We ran r²SCAN+rVV10, quasi-harmonic to first order on intermetallic LiRhAl3 (Cmcm) and found that its average linear CTE at 300 K (r2SCAN) is 12.2 ×10⁻⁶ K⁻¹, its average linear thermal expansion coefficient from 300 to 1000 K calculated with r2SCAN is 13.5 ×10⁻⁶ K⁻¹, its mode-averaged Grüneisen parameter at 300 K calculated with the r²SCAN functional is 1.73 and its isochoric temperature derivative of pressure at 300 K from r2SCAN is 4.44 MPa/K.
We ran HSE06, on the structure from r²SCAN on orthorhombic Gd2TiO5 and found that its electronic contribution to the dielectric constant is 3.95.
When the (101) face of magnesium cadmium sulfide Mg2CdS3 (Cc) is calculated with r²SCAN+rVV10, the surface formation energy is 0.71 J/m^2.
When Sr2ZnN2 (I4/mmm) is calculated with DFT-r2SCAN, the ρ is 4.70 g/cm3, the signed distance to the hull of all other phases (positive above) is -146 meV/atom and the cohesive energy is 3.65 eV atom⁻¹.
When the scandium palladium silicide Sc5Pd4Si6 (Immm) is calculated with r²SCAN+rVV10, the second-largest principal plasma energy ħω_p as a fraction of the largest is 0.67, the solar absorptance of a flat surface is 50 %, the T_vis (daylight, 10 nm thick film) is 22 %, the −ε_1/ε_2 at 633 nm is 0.00, the reflectance R at λ = 633 nm is 50 % and the reflectance difference between polarizations at 633 nm is 4 points.
We ran r²SCAN+U on CaFeGe2O6 (C2/c) and found that its magnetic moment is 0.00 Bohr magnetons per atom.
We ran r²SCAN+rVV10 on the (110) face of copper cadmium gallium telluride CuCd2GaTe4 (I-42m) and found that its surface formation energy is 0.42 J/m^2.
In the lab, NbBO4 (I41/amd) shows a density of 5.27 g/cm³ (zircon type, X-ray density). When zircon-type NbBO4 is calculated with r²SCAN+rVV10, the ρ is 5.25 g/cm3, the signed distance to the hull of all other phases (positive above) is -68 meV/atom and the cohesive energy is 6.90 eV atom⁻¹.
When HfSi2 (hafnium disilicide) (P6_222) is calculated with anisotropic Eliashberg theory in r²SCAN, the T_c (anisotropic Eliashberg, r2SCAN) is 0.9 K.
We ran r²SCAN0 on Ba2LuBiO6 (R-3) (remark: without LO-TO splitting) and found that its ω_max(Γ) is 744 cm-1.
When Zn2SiTe4 (I-42m) is calculated with DFT-r2SCAN, the ρ is 5.20 g/cm3, the signed distance to the hull of all other phases (positive above) is 17 meV/atom and the cohesive energy is 2.74 eV atom⁻¹.
When the silver cadmium aluminum telluride AgCd2AlTe4 (I-42m) is calculated with DFT-HSE06, the 300 K lattice thermal conductivity (LTC) along a from the Peierls–Boltzmann equation using HSE06 is 2.62 W/m-K, the bb component of the lattice thermal conductivity tensor at 300 K (BTE with HSE06 force constants) is 2.62 W/m-K, the κ_L along c at 300 K (HSE06, phonon BTE) is 2.56 W/m-K, the thermal-conductivity-weighted median phonon mean free path at 300 K from HSE06 BTE calculations is 106.5 nm, the mean lattice contribution to the thermal conductivity at 300 K with all elements monoisotopic (Boltzmann equation, HSE06) is 2.62 W/m-K and the relative weight of the four-phonon channel in the scattering of phonons that carry heat, from HSE06-based Boltzmann transport at 300 K is 21.8 %.
When the niobium platinum germanide NbPtGe (Pnma) is calculated with r²SCAN, for the best-conducting or the mean polarisation (remark: above a zero of ε1 at 0.72 eV that is too damped to count), the lowest plasmon resonance energy (max-conductivity or avg. polarization) is 21.34 eV.
We ran DFT-r2SCAN on intermetallic Ti3Os2Zn (P4/mmm) and found that its modulus of rigidity (G) is 116 GPa and its Young modulus is 292 GPa.
When the tantalum vanadium carbide Ta2VC3 (P-3m1) is calculated with DFT-r2SCAN, the B_0 is 298 GPa.
When the strontium aluminum tantalum oxide SrAlTaO5 (C2/c) is calculated with r²SCAN+rVV10, the modulus of rigidity (G) is 59 GPa and the Young modulus is 155 GPa.
When AlB2 (aluminium diboride) (P6/mmm) (wavelength: 250, thickness: 10) is calculated with DFT-PBEsol, the smallest eigenvalue of the plasma frequency tensor is 8.38 eV, the second-largest principal plasma energy ħω_p as a fraction of the largest is 0.82, the photon-energy span of the optically clear window above the lowest-lying plasmon mode is 0.60 eV, the reflectance R at λ = 250 nm is 40 %, the −ε_1/ε_2 at 250 nm is 0.00 and the lightness in CIE L*a*b* colour space is 80.
When TiNb3O6 (R-3) (temperature: 300, carriers: holes, doping: 19) is calculated with r²SCAN's bands with HSE06's correction to the gap (with spin-orbit coupling), the computed band gap including spin-orbit coupling is 1.39 eV.
When intermetallic Ti2MoIr (Fm-3m) is calculated with DFT-r2SCAN, the computed band gap is 0.00 eV.
When InSb3S6 (R3m) is calculated with HSE06+D3, the maximum phonon frequency ω_max at Γ (HSE06, no NAC) is 309 cm-1, the relative contribution of the most intense peak to the total infrared intensity at the HSE06 level is 80 %, the IR intensity of the strongest mode (HSE06) is 8551 km/mol per formula unit, the volume-normalised total infrared band strength at the HSE06 level is 47.25 km/mol per Å³ and the HSE06 frequency of the most intense IR mode is 92 cm-1.
When TlAc3O6 (Cmc21) is calculated with DFT-r2SCAN, the r2SCAN-BTE κ_l ∥ a at 300 K is 2.45 W/m-K, the component of the lattice thermal conductivity tensor along b at 300 K (DFT-r2SCAN, BTE) is 2.42 W/m-K, the phonon thermal conductivity along the c axis at 300 K from r2SCAN Boltzmann transport calculations is 3.71 W/m-K, the thermal-conductivity-weighted median phonon mean free path at 300 K from r2SCAN BTE calculations is 53.2 nm, the isotopically pure average lattice thermal conductivity at 300 K (r2SCAN, BTE) is 2.86 W/m-K and the Γ_4ph/Γ_total of heat-carrying phonons at 300 K (r2SCAN, BTE) is 6.6 %.
We ran phonons alone in r²SCAN, at 300 K on the scandium hafnium nitride Sc5HfN4 (C2/m) and found that its electronic mean free path ℓ at T = 300 K calculated with r²SCAN is 8.0 nm.
We ran r²SCAN+rVV10 on InAsTe3 (P2_1/m) (remark: without scattering by electrons) and found that its component of the lattice thermal conductivity tensor along b at 300 K (DFT-r2SCAN, BTE) is 1.60 W/m-K, its phonon thermal conductivity along the c axis at 300 K from r2SCAN Boltzmann transport calculations is 0.48 W/m-K and its κ_L along the highest-κ direction at 300 K (r2SCAN, BTE) is 1.60 W/m-K.
We ran DFT-r2SCAN on the (110) surface of HoCoGe3 (Cmmm) (no spin) and found that its surface formation energy is 1.32 J/m^2.